First-principles data

HSE06 run on In5N2P2As [R3m], +0.8% biaxial strain in the (0001) plane finished: atomic volume = 22.0 Å³ per atom
r²SCAN+SOC run on LaInGaSn [Pmmm] finished: density of states within about 0.2 eV of the Fermi energy = 0.465 states/eV per atom
AM05 run on Sr₃HfTi₂Pt₆ [Cmmm] finished: density of states within about 0.4 eV of the Fermi energy = 0.635 states/eV per atom
LDA run on Cd₅HgS₅Se [P3m1] finished: formation energy per atom = -0.58 eV atom⁻¹